Computed values

| crystal | case | method | remark | result |
|---|---|---|---|---|
| monoclinic ZrO₂ | cobalt substitutional on zirconium (CoZr), charge 0, spin 5/2, about C1 symmetry, nucleus: O with 1 Co at 2.14 Å and 2 Zr at 2.26 to 2.29 Å, 2.14 Å from the atom with the most spin | r²SCAN on HSE06 geometries | - | quadrupolar coupling constant χ of oxygen-17 -12.1 MHz; N↑ − N↓ in the atom's Voronoi cell 0.838 electrons |
| amorphous ternary oxide containing indium and zinc in a mole ratio of 1 to 5 | O atom (bonded to 4 Zn; 3.31 Å from the defect) at an O vacancy (charge 0; the missing O was bonded to 1 In and 3 Zn; nearest metals In at 2.1 Å, Zn at 2.2 Å, Zn at 2.5 Å, Zn at 2.7 Å and Zn at 3.1 Å) | HSE06 on r²SCAN geometries | such values missed their lab check; a learned potential made the glass; it may ionize in a larger cell; the sign means little, as η is near 1 | NQCC C_Q for ¹⁷O -2.69 MHz |
| Si-N bond scission by aqueous H₃PO₄ in Si(NH₂)₂(OH)-NHSiH₃ (a model cluster for Si3N4) | with 2 extra explicit water molecules and 1 M etchant, via an associative route | r²SCAN-D4/SMD//B3LYP-D4 | this method missed its lab check; probably overstates the barrier, as another protonated group would leave first; another path, with a much lower barrier, may be taken instead; ωB97M-V's Si-N barriers are far below those from measured etch rates | Δ‡G at 25 °C (greatest increase from the reactants or any preceding local minimum) 41.1 kJ mol⁻¹; log10 of the pseudo-first-order Eyring rate constant per bond in s⁻¹ at 25 °C and 1 mol/L etchant 5.6 |
| In₂O₃ in the amorphous phase | O atom (bonded to 4 In at 2.09 to 2.21 Å), defect-free, melt-quenched sample 5 | r²SCAN with semicore states | such values missed their lab check; a learned potential made the glass | NQCC C_Q for ¹⁷O 1.64 MHz |